rhombohedral Sn4AuNi2 (R-3m), neutral native Ni interstitial, 28-atom host supercell, chemical potentials taken from the elemental phases; PBEsol; defect formation enthalpy ΔHf: 0.05 eV
Hf3NbC4 (Cmmm), neutral Hf vacancy (site 1 of 2), 32-atom cell, from the pure elements; PET-OMAD-S (machine-learned potential) (remark: doubtful: the cell's symmetry or starting geometry may have kept it from a lower structure); defect formation enthalpy ΔHf: 7.87 eV
triclinic Al2Sc6PO11 (P1), middle one of the dopant pairs; PBEsol; energy change ΔE on forming the pair from isolated defects: -3.184 eV
tetragonal MnSr2TeO6 (I4/m), (100) surface plane, slab thickness = 11.2 Å; r2SCAN+rVV10 (remark: not the ground state); surface formation energy: 0.93 J/m2
Ta2WMo (F-43m), Ag substituting for Mo, 1 in 8; r2SCAN (remark: doubtful); substitution energy: 2.31 eV
tetragonal Au4Mg5Ge (P4/mmm), (101) surface plane, slab thickness = 9.5 Å; v2-sregTM (remark: doubtful); DOS near EF (about ±0.2 eV): 0.291 states/eV per atom
tetragonal InSrBa2 (P4/mmm); BEEF-vdW (remark: doubtful: it includes the strain energy of another functional's geometry); heat of formation: -0.23 eV atom⁻¹
orthorhombic Zn6Zr5Y (Immm), neutral vacant Zn site (next to 1 Y, 6 Zn and 7 Zr), 24-atom host supercell, chemical potentials taken from the elemental phases; PBEsol; defect formation enthalpy ΔHf: 1.75 eV
BeZnS2 (Pmc21); PBEsol; cell volume per atom: 16.6 Å³/atom
TaNb2CrN2 (P4/nmm), (100) surface, 4.6 Å film; r2SCAN; mean distance to the closest neighbouring atom: 2.017 angstrom; geometric slab thickness excluding atomic radii: 3.272 angstrom; minimum interatomic distance: 1.958 angstrom
rhombohedral GaPd6Ba2As (R-3m); vdW-DF3-opt2; DOS near EF (about ±0.2 eV): 0.327 states/eV per atom
Nb6MoCr (I4/mmm), Sb substituting for Cr, 1 in 4; r2SCAN; lattice constant a: 4.589 angstrom; cell length c: 13.05 angstrom; average nearest-neighbor distance at the 8-coordinate dopant site: 2.873 angstrom; volume change per atom: 1.912 %
CoPtNi3 (R3m), (11-20) surface, 6.4 Å film; HSE06; workfunction: 4.43 eV
NaLi3B4C4 (P-6m2); GAM; bulk modulus B0: 144 GPa
tetragonal Al2La3Mg (P4/mmm), (110) surface plane, slab thickness = 5.3 Å; PBEsol; DOS near EF (about ±0.2 eV): 1.230 states/eV per atom
monoclinic Al5Mo (C2/c), substitutional Ag on the Al site (next to 10 Al and 2 Mo), substituted fraction x = 1/30; r2SCAN; lattice constant a: 8.488 angstrom; unit-cell edge length b: 4.905 angstrom; cell length c: 9.229 angstrom; average nearest-neighbor distance at the 12-coordinate dopant site: 2.788 angstrom; volume change per atom: 0.404 %
orthorhombic GaCo4V3 (Fmmm); PBEsol (remark: doubtful: it relaxed to a cell whose proportions differ from the given one's by over 8%); total magnetic moment per atom: 0.72 μB per atom
tetragonal WVNb2 (P4/mmm), substitutional Mn on the vanadium site, substituted fraction x = 1/8; HSE06 (remark: not the ground state; doubtful); substitution energy: 1.22 eV
Sr2AgAuO4 (C2/m), neutral Ag-on-Sr antisite, 24-atom cell; B3LYP (remark: doubtful); cell spin magnetic moment: 1 Bohr magnetons
hexagonal Co3Ru7 (P-6m2), substitutional Mn on the Co site (site 1 of 2), 16.7% Mn substitution; PBEsol; DOS near EF (about ±0.4 eV): 1.000 states/eV per atom; spin polarisation in the vicinity of the Fermi level: -4.00 %; largest single-site spin moment (m_max): 1.194 Bohr magnetons
trigonal ZrHf3Se3Te5 (P3m1), substitutional I on the Te site (site 1 of 5), substituted fraction x = 1/20; MS0 (remark: doubtful: it includes the strain energy of another functional's geometry); substitution energy: -0.14 eV
Ag2CdSnS4 (Pmn21); PBEsol; theoretical energy gap between occupied and unoccupied states: 0.186 eV
Zn2SiF8 (C2/m); PBEsol; lattice constant a: 8.741 angstrom; unit-cell edge length b: 6.494 angstrom; cell length c: 4.235 angstrom
rock-salt SnAs (Fm-3m), (110) surface, 8.1 Å film; r2SCAN (remark: doubtful); DOS near EF (about ±0.2 eV): 0.491 states/eV per atom
orthorhombic Rb2H2SeO2Cl4 (Cmc2_1), substitutional F on the O site (3-fold site), substituted fraction x = 1/8; PBEsol; cell spin magnetic moment: 1 Bohr magnetons; largest single-site spin moment (m_max): 0.424 Bohr magnetons
orthorhombic Cu4LaCa2Si4 (Immm), neutral vacant Cu site (3-fold site), supercell size: 33 atoms; LDA; DOS near EF (about ±0.4 eV): 0.456 states/eV per atom
orthorhombic Pd4Gd2SiGe3 (Amm2); PBEsol; DOS near EF (about ±0.4 eV): 0.691 states/eV per atom; spin polarisation in the vicinity of the Fermi level: -26.69 %; VRH shear modulus G: 44.25 GPa; Hill Young's modulus EH: 118.9 GPa; highest Γ-point phonon frequency of the simulation cell: 357.3 cm^-1; largest single-site spin moment (m_max): 7.007 Bohr magnetons
trigonal AlCu6Y2 (P-3m1); PBEsol; DOS near EF (about ±0.4 eV): 0.504 states/eV per atom
Sc3Rh4Cu (R-3m), (10-10) surface, 6.4 Å film; r2SCAN+SOC; workfunction: 3.86 eV
Heusler GaNi2Ti, (110) surface plane, slab thickness = 4.1 Å; PBEsol; DOS near EF (about ±0.2 eV): 1.153 states/eV per atom
tetragonal Cd3CaO4 (P4/mmm), substitutional Sb on the Cd site (site 2 of 2), 8.33% Sb substitution; r2SCAN; DOS near EF (about ±0.4 eV): 0.055 states/eV per atom
hexagonal GaPdLa (P-62m); HSE06; DOS near EF (about ±0.2 eV): 0.554 states/eV per atom